Computed values

Tl₂WBr₄Cl₂ [C2/m]
functional: r2SCAN+U+rVV10
average volume per atom: 29.0 A^3/atom

Cr3Al [Pm-3n]
functional: r2SCAN
magnetization M: 0.00 μB/atom